{"compound": "Cs3LaAc2O6", "space_group": "C2/m, no. 12", "method": "r2SCAN", "electron effective mass along b [m₀]": 0.50, "electron m* at 2° relative to the a axis [m₀]": 0.51, "me* at 2° from the ab-plane normal [m₀]": 0.70}
{"compound": "KTlGa2Br8", "space_group": "R-3, no. 148", "method": "r²SCAN+rVV10", "mn* parallel to the (001) plane [m₀]": 0.53, "c-axis electron effective mass [m₀]": 2.0}
{"compound": "RbLiZnBr4", "space_group": "P21/m, no. 11", "method": "r²SCAN+rVV10", "electron effective mass along b [m₀]": 0.38, "electron effective mass me* at 2° to [101] [m₀]": 0.39, "electron m* at 21° relative to the a axis [m₀]": 0.46}
{"compound": "Ra2AlAmO5", "space_group": "P21, no. 4", "method": "r2SCAN", "electron effective mass along b [m₀]": 8.0, "electron effective mass me* at 4° to [10−1] [m₀]": 20, "electron effective mass me* at 6° to [101] [m₀]": 39}